Relaxed structures from a DFT study of the aqueous cleavage of the Si-Ge bond of SiH-Ge at a corner of a ten-atom cage cut from silicon and capped with H, as on a (111) face, with Si elsewhere (a cluster model of SiGe) by HF; 3 further explicit waters

They can include metastable forms and fragments. Learned potentials proposed many of the starting structures.

The reactants' complex (1 F, 1 Ge, 23 H, 3 O and 9 Si atoms, singlet), relaxed in B3LYP-D4 in a continuum of water:
37
pbc="F F F"
Si 0.916 2.713 2.105
Si 2.987 1.627 1.892
Si 3.705 1.769 -0.339
Si 2.13 0.759 -1.755
Si 0.064 1.842 -1.51
Si -0.668 1.677 0.715
Si -0.89 -0.564 1.379
Si 1.162 -1.675 1.148
Si 2.755 -0.626 2.515
Ge 1.897 -1.542 -1.129
F -2.984 -3.502 -1.199
O -4.872 -1.792 -0.045
O -2.037 -1.683 -2.472
O -3.808 0.159 -1.68
H 0.459 2.656 3.522
H 1.059 4.148 1.73
H 3.989 2.287 2.779
H 5.025 1.093 -0.486
H 3.883 3.2 -0.715
H 2.589 0.855 -3.171
H 0.205 3.281 -1.869
H -0.938 1.241 -2.431
H -1.985 2.368 0.854
H -1.936 -1.243 0.572
H -1.32 -0.602 2.806
H 1.014 -3.104 1.551
H 2.332 -0.706 3.941
H 4.068 -1.318 2.39
H 0.88 -2.246 -2.059
H 3.25 -2.273 -1.289
H -3.487 0.921 -1.175
H -4.688 -1.662 0.898
H -4.246 -2.49 -0.328
H -2.545 -2.751 -1.74
H -1.129 -1.487 -2.189
H -4.243 -0.432 -1.018
H -2.593 -0.898 -2.202

The products' complex (1 F, 1 Ge, 23 H, 3 O and 9 Si atoms, singlet), relaxed in B3LYP-D4 in a continuum of water:
37
pbc="F F F"
Si -2.816 -2.407 0.524
Si -1.936 -1.783 -1.561
Si -2.68 0.374 -2.113
Si -2.108 1.957 -0.478
Si -2.867 1.254 1.629
Si -2.097 -0.896 2.171
Si 0.254 -0.918 2.381
Si 1.185 -2.216 0.655
Si 0.422 -1.87 -1.541
Ge 0.252 2.346 -0.437
F 2.834 -2.053 0.682
O 4.26 0.386 0.037
O 3.39 2.145 1.978
O 3.395 1.142 -2.499
H -2.379 -3.788 0.869
H -4.304 -2.395 0.459
H -2.418 -2.736 -2.602
H -2.105 0.774 -3.428
H -4.163 0.338 -2.256
H -2.776 3.248 -0.815
H -4.358 1.234 1.63
H -2.424 2.219 2.673
H -2.676 -1.295 3.487
H 0.803 0.461 2.373
H 0.629 -1.561 3.671
H 0.935 -3.644 0.992
H 0.881 -3.028 -2.356
H 1.002 -0.634 -2.124
H 1.018 1.048 -0.138
H 0.74 2.886 -1.799
H 3.935 0.641 -0.858
H 3.667 1.518 1.267
H 3.841 -0.471 0.221
H 2.422 2.141 1.939
H 0.609 3.376 0.655
H 2.925 0.387 -2.888
H 2.709 1.821 -2.4

An intermediate (1 F, 1 Ge, 23 H, 3 O and 9 Si atoms, singlet), relaxed in B3LYP-D4 in a continuum of water:
37
pbc="F F F"
Si -1.021 -1.366 -1.158
Si -1.276 -0.742 1.089
Si -0.246 -2.357 2.445
Si 2.044 -2.358 1.946
Si 2.217 -3.173 -0.244
Si 1.252 -1.592 -1.684
Si 2.353 0.477 -1.485
Si 1.719 1.698 0.417
Si -0.303 1.349 1.554
Ge 2.85 -0.081 1.938
F 0.979 3.045 -0.619
O -1.002 2.6 -2.25
O -3.109 2.791 -0.974
O -4.448 0.613 -0.967
H -1.715 -2.668 -1.376
H -1.669 -0.372 -2.057
H -2.738 -0.67 1.401
H -0.868 -3.695 2.22
H -0.48 -2.002 3.874
H 2.746 -3.296 2.876
H 3.646 -3.363 -0.627
H 1.541 -4.493 -0.413
H 1.374 -2.061 -3.098
H 3.819 0.199 -1.424
H 2.126 1.223 -2.76
H 2.685 2.685 0.978
H -0.061 1.398 3.027
H -1.326 2.403 1.279
H 2.847 0.305 3.459
H 4.386 -0.264 1.663
H -2.87 2.993 -0.051
H -0.963 3.258 -2.961
H -0.227 2.79 -1.654
H -2.19 2.705 -1.534
H -3.617 1.894 -0.969
H -4.18 0.032 -1.698
H -4.276 0.096 -0.162

An intermediate (1 F, 1 Ge, 23 H, 3 O and 9 Si atoms, singlet), relaxed in B3LYP-D4 in a continuum of water:
37
pbc="F F F"
Si -0.231 -0.079 -3.679
Si 1.735 -1.106 -2.918
Si 1.215 -3.106 -1.801
Si -0.126 -2.664 0.068
Si -2.108 -1.717 -0.746
Si -1.668 0.299 -1.867
Si -0.718 1.888 -0.417
Si 1.635 1.912 -0.33
Si 2.94 0.411 -1.586
Ge 0.902 -1.112 1.638
F 2.023 3.403 -0.987
O -0.827 0.521 3.806
O -3.191 0.437 2.789
O 0.12 2.899 3.513
H 0.091 1.212 -4.353
H -0.903 -0.952 -4.684
H 2.594 -1.421 -4.1
H 2.495 -3.745 -1.377
H 0.588 -4.029 -2.796
H -0.494 -3.977 0.689
H -3.04 -1.41 0.383
H -2.856 -2.619 -1.67
H -2.952 0.871 -2.372
H -1.25 1.693 0.957
H -1.16 3.242 -0.867
H 2.124 2.059 1.068
H 3.865 -0.317 -0.675
H 3.794 1.226 -2.504
H 2.375 -1.7 1.552
H 1.128 -0.035 0.45
H -1.772 0.49 3.407
H -0.238 -0.074 3.201
H -0.461 1.474 3.706
H -3.817 -0.062 3.34
H -3.173 -0.036 1.939
H 0.493 3.262 4.333
H 0.866 2.863 2.891
